Computed values

Within r²SCAN+rVV10, the band of the O-H stretch of OH bonded to Si (one mode per cell) at the reacting site before the step O-SiMe3* + ZrCp(NMe2)3 → O-Zr(C5H5)(NMe2)2* + SiMe3(NMe2) (earlier: SiMe3(NMe2) binds at O-H and loses NMe2 as HNMe2) on Q³ α-cristobalite SiO2(101) surface (4.9 SiOH nm⁻²) (1.6 nm² cell) is found to have an average interatomic distance in the bonds that stretch of 0.963 angstrom and a Cartesian spring constant between the bonded atoms along the internuclear axis of 48.9 eV/Å².